First-principles data

orthorhombic HfZnSr$_2$S$_5$ (Cmc2$_1$, no. 36), hole transport | HSE06 with spin–orbit coupling | Seebeck coefficient at 300 K (doping 1e+21 per cm³) 46 μV/K